{"compound": "NbWHf2O8", "space_group": "Pm", "method": "LDA", "calculated band gap [eV]": 0.00}
{"compound": "CsCd4As3", "space_group": "R-3m", "system": "(11-20) surface, 4.5 Å film", "method": "r²SCAN", "E_surf [J m⁻²]": 0.36}
{"compound": "trigonal S6 Sn1 Ta1 V1", "space_group": "P312, #149", "system": "freestanding sheet, 2 layers", "method": "PBE+D3(BJ)", "remark": "doubtful: the cells may differ in a second way, such as a distortion that only some of them made, so their differences needn't come from the stated change", "work function φ [eV]": 5.50}
{"compound": "In2AlP2Sb", "space_group": "Imm2", "system": "Sn substituting for Sb, 1 in 5", "method": "GGA-PBEsol", "lattice parameter a [Å]": 4.097, "b-axis length [Å]": 4.246, "unit-cell parameter c [Å]": 18.21, "average distance from the impurity site to the 4 nearest atoms [Å]": 2.678, "ΔV/V (per-atom volumes) [%]": -0.094}
{"compound": "rhombohedral ordered Zn0.5Cd0.5Se", "space_group": "R3m, #160", "system": "neutral Zn vacancy, 28-atom cell, from the pure elements", "method": "GGA-PBE", "remark": "doubtful: it includes the strain energy of another functional's geometry", "formation energy [eV]": 2.96}
{"compound": "zircon-type BNbO4", "system": "neutral Nb vacancy, 36-atom cell, from the pure elements", "method": "MACE-MPA-0 (machine-learned potential)", "formation energy [eV]": 15.16}
{"compound": "(010)-oriented monoclinic Ir1 Pt1 Si2 surface", "space_group": "P21/m, #11", "system": "8.9 Å film", "method": "GGA-PBE", "mean NN distance [Å]": 2.375, "film thickness (nucleus to nucleus) [Å]": 7.086, "minimum distance between any two atoms [Å]": 2.321}
{"compound": "orthorhombic Ag1 Ti3", "space_group": "Imm2, #44", "method": "r²SCAN", "remark": "doubtful: it includes the strain energy of another functional's geometry", "ΔE_f [eV per atom]": 0.10}
{"compound": "(0001)-oriented rhombohedral Ta3 Zr2 surface", "space_group": "R-3m, #166", "system": "14.6 Å film", "method": "GGA-PBE", "work function φ [eV]": 3.05}
{"compound": "orthorhombic Al1 Ga1 Sc1 Ta1", "space_group": "Pmm2, #25", "method": "GGA-PBE", "remark": "doubtful: it includes the strain energy of another functional's geometry", "ΔE_f [eV per atom]": -0.30}
{"compound": "N3 Nb2 Ta1", "system": "thin (10-10)-oriented layer, about 7 Å thick ({11-20} on the underlying hexagonal axes), with C for the outermost N", "method": "r²SCAN", "work function φ [eV]": 4.22}
{"compound": "Cu1 Ti1", "system": "thin (11-20)-oriented layer, about 8 Å thick, with W for the outermost Ti", "method": "GGA-PBE", "work function φ [eV]": 4.25}
{"compound": "ZrSnS2Se2", "space_group": "Pm", "method": "LDA", "N(E) within ~0.2 eV of E_F [states/eV per atom]": 0.214}
{"compound": "monoclinic As1 Ga5 In1 P2 Sb3", "space_group": "Cm, #8", "method": "SevenNet-l3i5 (machine-learned potential)", "ΔE_f [eV per atom]": -0.23}
{"compound": "orthorhombic cadmium oxide (CdO)", "space_group": "Imm2, #44", "system": "neutral Cd vacancy, under -1% of biaxial strain in the (110) plane, 32-atom cell, O-rich", "method": "GGA-PBEsol", "formation energy [eV]": 3.05}
{"compound": "zinc selenide (ZnSe)", "system": "thin (110)-oriented layer, about 12 Å thick, with S for the outermost Se", "method": "GGA-PBE", "valence band maximum below the vacuum level [eV]": 5.74}